Computed values

Q: What does an optimally tuned hybrid (PBE-based, with a spin-orbit correction) give for K2CuTaSe4 in Fddd?
A: The calculated smallest vertical gap minus fundamental gap at the optimally tuned hybrid level is 0.10 eV.